* the gas-phase protolysis Ta(NH2)Br4 + NH3 → Ta(NH2)2Br3 + HBr: PW6B95-D3(BJ)//ωB97X-D3(BJ) (remark: the same calculation in ωB97M-V missed its lab check on activation energies) H(TS) − ΣH(isolated starting reactants) at 298 K for step 1 of 2 on the singlet path 28.7 kJ mol⁻¹
* amorphous In-Ga-Zn oxide (In:Ga:Zn = 2:1:1), O atom (bonded to 2 In and 2 Ga; 2.31 Å from the defect) at interstitial H (charge +1; as a hydroxyl; nearest metals In at 2.5 Å, In at 2.5 Å, Ga at 2.5 Å, Ga at 2.5 Å and In at 2.9 Å): HSE06 on r2SCAN geometries (remark: such values missed their lab check; a learned potential made the glass) ¹⁷O quadrupole coupling constant (C_Q) -3.22 MHz
* the gas-phase dissociative electron attachment e⁻ + InCl2(hfac) → InCl(hfac)⁻ + Cl, hfac: hexafluoroacetylacetonato: PBE0-D3(BJ)//ωB97X-D3(BJ) (remark: not checked against measurements) minimum energy thermochemically required for the reaction at 0 K 0.36 eV
* bare Cu(111) slab, surface Cu atom (bonded to 8 Cu, and to C and Al of the adsorbate; 0.1 Å above the adsorbate-free surface's top heavy atom) beside the adsorbed product of the step AlMe* → Al* + Me* (earlier: AlMe3 monomer dissociates at its bond to Me, then the fragment gives Me to the face), surface concentration Γ = 1.14 nm⁻²: PBEsol ΔSCF on r2SCAN+rVV10 geometries (remark: its lab check passed, but had no case like this; the product may have lower forms) Cu 2p3/2 BE (vs. E_F, one-point calibration to experiment) 932.80 eV, Cu 2p3/2 BE shift from the substrate signal -0.01 eV
* rutile germanium dioxide (space group P42/mnm), molybdenum interstitial: DFT-HSE06 (remark: a lower state may be missing; less sure for a partly filled d or f shell; a charge may not be stable; an unsure finite-size correction; the host's gap may be too narrow; this method missed its lab check) (5+/6+) CTL above the VBM 0.28 eV, (5+/6+) CTL below the CBM 3.49 eV
* hydroxylated monoclinic HfO2(-111) surface with terminal and bridging OH densities of 2.3 and 2.3 nm⁻², respectively, reaction O-Ta(NtBu)(NEt2)2* + H2O → O-Ta(NtBu)(NEt2)(OH)* + HNEt2 (co-reactant's ligand exchange; following O-H* + Ta(NtBu)(NEt2)3 → O-Ta(NtBu)(NEt2)2* + HNEt2; the grafted Ta is bonded to two O of the surface), 1.31 nm² slab cell: transition-state theory on HSE06-D3(BJ)//r2SCAN+rVV10 (remark: r2SCAN+rVV10 missed its lab check on barriers; a higher saddle may lie on the way; the barrier may be largely the molecule's release from another site) log10 r (r in s⁻¹ per free site), from the gas phase at 1 Torr and 300 °C 1.9, log10 r (r in s⁻¹ per free site), from the gas phase at 1 Torr and 400 °C 1.9, common logarithm of the rate constant in s⁻¹ for the adsorbed reactant to cross the barrier at 100 °C -1.4, common logarithm of the rate constant in s⁻¹ for the adsorbed reactant to cross the barrier at 200 °C 1.6, common logarithm of the rate constant in s⁻¹ for the adsorbed reactant to cross the barrier at 300 °C 3.5, common logarithm of the rate constant in s⁻¹ for the adsorbed reactant to cross the barrier at 400 °C 4.9
* 4H-silicon carbide, substitutional scandium on the silicon site complexed with substitutional beryllium on the silicon site, 4H polytype, charge -2, spin 1/2, on the hexagonal site of Si and the quasi-cubic site of Si, about Cs symmetry, nucleus: Be with 4 C at 1.87 to 1.92 Å, part of the defect, 1.88 Å from the atom with the most spin: DFT-HSE06 net p-electron spin within the atom's projector augmented-wave sphere 0.002 electrons
* PdSi (palladium monosilicide) (space group Pnma), MnP-type, b < a < c, (001)[010] shear, all other stress components relaxed: DFT-r2SCAN (remark: the structure may change to another form before the highest stress; past the first instability in r2SCAN) energy increase ΔE relative to the unsheared crystal at 31.5% shear strain 193.7 meV per atom
* CoSi2 (space group Fm-3m), randomly placed Co atoms on Si sites, 5.8 per 100 lattice sites, or 9% of the Si sites, begun with parallel moments, atoms at rest, averaged over directions, two spin channels in parallel: LDA + Kubo-Greenwood on PBEsol geometries (remark: spin mixing could raise it) ρ_res 123 uOhm cm, concentration-normalised residual resistivity of the defects 21 μΩ cm per % of sites
* polar orthorhombic (Pca21) ZrO2 with Lu on 6.25% of the cation sites and compensating vacancies on 1.56% of the O sites, (111) film at +2% biaxial strain, one quasi-random Zr30Lu2O63 cell, uniform polarization reversal with the polar and spacer layers swapping roles: r2SCAN+rVV10 average relative displacement of anions and cations on polarization reversal 0.470 angstrom, effective anion charge averaged over the switching path -1.96 e
* ordered Mg0.5Zn0.5Se (space group P-4m2), substitutional phosphorus on the zinc site, atomically ordered alloy: DD-RSH-CAM emission FWHM at 300 K for hole capture in charge state 0 0.54 eV
* Ti at the Σ11 (332)[1-10] symmetric tilt grain boundary of fcc Al, A = 1.12 nm² per solute: DFT-r2SCAN (remark: only its sign was checked against measurements; may depend on the cell's size) Rice-Wang ΔW_sep per solute, no solute migration to a better surface site after cleavage (< 0 embrittling) 0.55 eV, solute-induced change in work of separation, without solute migration to a more stable surface site 0.08 J/m²
* the reaction Ni(CH2CHCH2)(Cp)* → Ni(Cp)* + CH2CHCH2* on Ni-terminated δ-Ni2Si(100) (axes b < a < c) precovered with 5.7 CH3 per nm², 1.05 nm² cell: RPBE//rev-vdW-DF2 (remark: the layer rearranges into a higher form than its reference, and a lower one may exist) E_TS relative to the gas-phase reactant 2.74 eV
* zinc-blende AlAs (space group F-43m), vacancy of As next to interstitial H, charge 0, C2v symmetry, local vibrational mode: the highest of 7, an asymmetric Al-H-Al stretch: RPBE at r2SCAN's lattice (remark: the cell may be too small; may depend on the cell's size and k-points; rough, as the stretch pulls hard on its neighbours) wave number within the harmonic approximation 1162 1/cm
* amorphous Ga-Zn-O with Ga:Zn = 2:1, O atom (bonded to 2 Ga and 1 Zn; to 2 Ga and 2 Zn without the defect; 3.05 Å from the defect) at an O vacancy (charge 0; the missing O was bonded to 2 Ga and 2 Zn; nearest metals Ga at 1.6 Å, Ga at 1.8 Å, Zn at 2.5 Å, Zn at 2.6 Å and Zn at 2.8 Å): DFT-r2SCAN (remark: not checked against measurements; a learned potential made the glass; with the core hole its sign may differ) O 1s XPS binding energy shift (initial-state approximation) referenced to the mean of all O sites in the defect-free film -0.46 eV, O 1s binding energy shift without final-state effects, relative to the same atom in the absence of the defect -0.24 eV
* single Mn atom adsorbed at the B step edge (triangular microfacet) of Au(111): r2SCAN+rVV10 (remark: the adatom is metastable, as it's lower once it enters or rearranges the surface) nearest-neighbor Au distance at the step foot 2.59 angstrom, Bader charge at the foot of the step 0.98 e, magnitude of the Hirshfeld-partitioned spin moment at the step foot 4.65 Bohr magnetons